First-principles data

formula & symmetry & method & remark & result \\
\hline
BiRuF7 & P21 & r2SCAN+rVV10 & the magnetic order is undecided & largest atomic moment 1.14 μB; magnetisation 0.00 T; lead of parallel spins over the best other order -1 meV per magnetic atom \\
cubic Ba2CuSb & #225 & r2SCAN+rVV10 & - & magnetic moment 0.00 μB per atom \\